Computed values

Task: estimate the r2SCAN+rVV10 result for the (10-11) face of GeInTe2 (R-3m) (terminated by In over Te and, on the other side, terminated by Te over Ge).
Answer: mean surface excess energy per unit area 0.43 J m-2 and mean tensile surface stress averaged over in-plane directions 0.5 N/m

Task: estimate the DFT-r2SCAN result for the (210) face of Ca6HfO8 (Fm-3m) (terminated by O over 2 Ca (out of Ca2HfO2) and O and, on the other side, terminated by HfO2 (out of Ca2HfO2) over O).
Answer: mean surface excess energy per unit area 1.37 J m-2, filled surface-state level above Ev 0.90 eV, E_CBM − ESS (lowest unoccupied surface state) 0.95 eV and mean tensile surface stress averaged over in-plane directions 0.5 N/m

Task: estimate the r2SCAN+rVV10 result for the (101) face of AsLa4S3 (I4/mmm) (terminated by LaS over LaS and LaAs and, on the other side, terminated by LaS over LaAs).
Answer: mean surface excess energy per unit area 1.11 J m-2 and mean tensile surface stress averaged over in-plane directions 0.8 N/m

Task: estimate the DFT-r2SCAN result for the (001) face of B4Rh4Th (P42/nmc) (terminated by Th over Rh2B2 and, on the other side, terminated by Rh2B2 over Rh2B2).
Answer: mean surface excess energy per unit area 1.70 J m-2 and mean tensile surface stress averaged over in-plane directions 2.1 N/m

Q: What does DFT-r2SCAN give for the (100) face of As3Ca2Rh4Sc (P-4m2) (terminated by CaRh2As2 over CaScRh2As and, on the other side, terminated by CaScRh2As over CaRh2As2)?
A: The mean surface excess energy per unit area is 1.20 J m-2 and the mean tensile surface stress averaged over in-plane directions is 0.3 N/m.

Q: What does DFT-r2SCAN give for the (0001) surface of MoAl5 (P321) (ending in MoAl2 over 3 Al, MoAl2, 3 Al, MoAl2, 3 Al, MoAl2, 3 Al, MoAl2, 3 Al and Al and, on the other side, ending in 3 Al over MoAl2, 3 Al and Al)?
A: The mean surface excess energy per unit area is 1.60 J m-2 and the mean tensile surface stress averaged over in-plane directions is 3.4 N/m.

Task: estimate the r2SCAN+U result for the (110) surface of LiMn2O4 (C2/m) (ending in Mn over Li and, on the other side, ending in Li over 3 O).
Answer: mean surface excess energy per unit area 1.14 J m-2, E_CBM − ESS (lowest unoccupied surface state) 0.19 eV and mean tensile surface stress averaged over in-plane directions 0.8 N/m

Q: What does r2SCAN+U give for the (10-1) face of CrMnO6Y2 (P21/c) (terminated by 2 O over O)?
A: The mean surface excess energy per unit area is 1.48 J m-2 and the mean tensile surface stress averaged over in-plane directions is 1.2 N/m.

Q: What does DFT-r2SCAN give for the (001) face of As2ScTi2Zr (I4mm) (terminated by Zr over As and, on the other side, terminated by Sc over As)?
A: The mean surface excess energy per unit area is 1.52 J m-2 and the mean tensile surface stress averaged over in-plane directions is -0.7 N/m.

Task: estimate the DFT-r2SCAN result for the (001) face of Ge4In6Y11 (I4/mmm) (terminated by Ge over YIn4 and, on the other side, terminated by 4 Y over Y4In4Ge4).
Answer: mean surface excess energy per unit area 1.18 J m-2 and mean tensile surface stress averaged over in-plane directions 1.2 N/m

Q: What does r2SCAN+rVV10 give for the (101) face of BaPPt2 (I41/amd) (terminated by Pt over Ba and, on the other side, terminated by Ba over P)?
A: The mean surface excess energy per unit area is 1.05 J m-2 and the mean tensile surface stress averaged over in-plane directions is 0.0 N/m.

Q: What does r2SCAN+rVV10 give for the (10-1) face of Ge3SbSe6 (P21/m) (terminated by Se over Sb, Se and GeSe and, on the other side, terminated by Se over Ge, Se and Ge)?
A: The mean surface excess energy per unit area is 0.26 J m-2 and the mean tensile surface stress averaged over in-plane directions is 0.3 N/m.

Task: estimate the DFT-r2SCAN result for the (001) surface of Y2NiPt3Ge4 (P-4m2) (ending in Y over Ge and, on the other side, ending in Pt over 2 Ge).
Answer: mean surface excess energy per unit area 1.59 J m-2 and mean tensile surface stress averaged over in-plane directions -0.1 N/m

Task: estimate the DFT-r2SCAN result for the (0001) surface of D024 ZrPt3 (P63/mmc) (ending in ZrPt3 over ZrPt3).
Answer: mean surface excess energy per unit area 1.90 J m-2 and mean tensile surface stress averaged over in-plane directions 3.3 N/m

Task: estimate the DFT-r2SCAN result for the (101) surface of LaFeGe3 (I4mm) (ending in half a plane of La over Ge).
Answer: mean surface excess energy per unit area 1.16 J m-2 and mean tensile surface stress averaged over in-plane directions 1.5 N/m

Q: What does DFT-r2SCAN give for the (010) face of HoPt2Si (Pnma) (terminated by half a plane of Pt over Pt and, on the other side, terminated by half a plane of Pt over HoSi)?
A: The mean surface excess energy per unit area is 1.93 J m-2 and the mean tensile surface stress averaged over in-plane directions is -0.1 N/m.

Q: What does DFT-r2SCAN give for the (110) surface of W7Mo (Im-3m) (ending in W3Mo over 4 W and, on the other side, ending in 4 W over W3Mo)?
A: The mean surface excess energy per unit area is 3.47 J m-2 and the mean tensile surface stress averaged over in-plane directions is 4.2 N/m.

Q: What does DFT-r2SCAN give for the (001) surface of Ta3W (Immm) (ending in Ta over Ta and, on the other side, ending in TaW over Ta)?
A: The mean surface excess energy per unit area is 2.89 J m-2 and the mean tensile surface stress averaged over in-plane directions is 3.2 N/m.

Q: What does DFT-r2SCAN give for the (10-11) face of O12VY6 (R-3) (terminated by O over V and, on the other side, terminated by O over Y)?
A: The mean surface excess energy per unit area is 1.03 J m-2 and the mean tensile surface stress averaged over in-plane directions is -0.7 N/m.

Task: estimate the r2SCAN+rVV10 result for the (10-11) face of AsGe3Te4Y8 (R-3m) (terminated by 2 Y over Ge2Te2 and, on the other side, terminated by 2 Y over GeAsTe2).
Answer: mean surface excess energy per unit area 1.49 J m-2 and mean tensile surface stress averaged over in-plane directions -0.3 N/m

Q: What does DFT-r2SCAN give for the (100) surface of LaMn2Si2B (P4/mmm) (ending in MnSi2 over LaMnB and, on the other side, ending in LaMnB over MnSi2)?
A: The mean surface excess energy per unit area is 1.65 J m-2 and the mean tensile surface stress averaged over in-plane directions is 1.3 N/m.

Task: estimate the DFT-r2SCAN result for the (10-11) face of Al8C7Zr (R-3m) (terminated by Zr over Al and, on the other side, terminated by Al over C, Al, C, Al, C, Al, C, Al, C, Al and C).
Answer: mean surface excess energy per unit area 2.19 J m-2 and mean tensile surface stress averaged over in-plane directions -0.3 N/m

Task: estimate the DFT-r2SCAN result for the (001) surface of Pr2Tl (Pmmn) (ending in PrTl over PrTl and, on the other side, ending in 2 Pr over Pr).
Answer: mean surface excess energy per unit area 0.97 J m-2 and mean tensile surface stress averaged over in-plane directions 0.7 N/m

Q: What does DFT-r2SCAN give for the (100) face of AlY2 (Pnma) (terminated by half a plane of Y over Y and, on the other side, terminated by half a plane of Y over Y and Al)?
A: The mean surface excess energy per unit area is 1.24 J m-2 and the mean tensile surface stress averaged over in-plane directions is 1.0 N/m.